Compound & Space group & Functional & Remark & Energy of mixing from CaZnSi and CaCdSi in the P63/mmc structure [meV/atom] \\
\hline
ordered CaZn$_{0.5}$Cd$_{0.5}$Si & C2/m & optB88-vdW & doubtful: it includes the strain energy of another functional's geometry & 7.201 \\